Computed values

With r2SCAN meta-GGA, we obtain for the Sr-Ni-Cu compound SrNiCu3 in Cmcm a ρλ figure of merit along the worst transport axis of 21.9 ×10⁻¹⁶ Ω m².